## T1-phase NaNbO3 (space group Cmcm), -4.5% biaxial strain in the (001) plane, other dimensions held
GGA-PBEsol results
mean nearest-neighbour distance: 2.014 Å
minimum first-shell distance around Nb: 1.935 Å
first-shell Nb bond distance (max.): 1.972 Å

## SnSe (tin monoselenide), sheet, in-plane strain: +1%, biaxial
GGA-PBE results
mean nearest-neighbour distance: 2.722 Å
geometric thickness (center to center of the outermost atoms): 2.757 Å
minimum first-shell distance around Se: 2.722 Å